Simulation summary

- clean Ru(0001) surface versus an a-SiO2 surface with 4.1 OH groups per nm², initial uptake of MoCl5 after the inhibitor bis(dimethylamino)dimethylsilane (100 Pa; a full layer wherever it stays), precursor at 10 Pa: transition-state theory on r2SCAN+rVV10 (no better than guessing on published processes) (remark: this method missed its lab check on sticking probabilities; first steps on ideal surfaces, not a film's selectivity; one patch of a glass that a learned potential made; the slab has a lower form; this approach missed its lab check on selectivity; uptake on Ru(0001) is rough) log10 of the uptake rate ratio of Ru(0001) to SiO2 at 250 °C 6.8